AM05 gives an aluminum dopant on a mercury site (AlHg) (site 2 of 2) in CdHgMgS3 in Cm (1 in every 4 substituted) a calculated largest Eg near the Fermi energy of 1.232 eV and a calculated energy gap between occupied and unoccupied states of 0.000 eV.
PBEsol gives a neutral barium monovacancy (VBa) in BaH6IrNa in F-43m (72 atoms/cell) a calculated largest Eg near the Fermi energy of 2.818 eV and a calculated energy gap between occupied and unoccupied states of 0.000 eV.
r2SCAN+D3(BJ) gives AlIn6PSb6 in P1 a calculated largest Eg near the Fermi energy of 0.485 eV and a calculated energy gap between occupied and unoccupied states of 0.485 eV.
r2SCAN+D4 predicts that a neutral P vacancy in BSiPN4 in R3 (49-atom cell) has a calculated largest Eg near the Fermi energy of 1.849 eV and a calculated energy gap between occupied and unoccupied states of 1.849 eV.